Computed values

[optB88-vdW//rev-vdW-DF2] the reaction H2* → 2 H* on Ir(211) precovered with 2.2 (MeCp) per nm², 1.82 nm² cell (remark: the same calculation in rev-vdW-DF2 missed its lab check on clean surfaces' barriers; it may split as it lands; the barrier may be too high, as the path starts above the reactants' lowest state; the saddle is mainly another motion than the bond's breaking): forward barrier E_a,fwd, referenced to the adsorbed reactant = 0.41 eV
[optB88-vdW//rev-vdW-DF2] the reaction Rh(MeCp)(chd)* → Rh(MeCp)* + chd* on Rh(100), chd: 1,3-cyclohexadiene (remark: the same calculation in rev-vdW-DF2 missed its lab check; an adsorbed state has a lower form, perhaps behind a barrier; the path may rise further; only an estimate, as no saddle converged): forward barrier E_a,fwd, referenced to the adsorbed reactant = 0.56 eV
[r2SCAN+rVV10//rev-vdW-DF2] the reaction CH3OH* → CH3* + OH* on Ru(10-15) precovered with 5.9 C2H5 per nm², 1.35 nm² cell (remark: the same calculation in rev-vdW-DF2 missed its lab check on clean surfaces' barriers; the layer has a lower arrangement that the search missed; the search may have missed a lower arrangement of the layer): forward barrier E_a,fwd, referenced to the adsorbed reactant = 1.55 eV, transition-state energy referenced to the vapor-phase reactant = 0.83 eV
[rev-vdW-DF2] reaction Mo(PhEt)2* → Mo(cyclo[C(CHCH3)CHCHCHCHCH])(PhEt)* + H* on Mo(321), PhEt: ethylbenzene (remark: this method missed its lab check; an adsorbate's ring lies on the surface, and has nearly left its metal): forward barrier E_a,fwd, referenced to the adsorbed reactant = 0.42 eV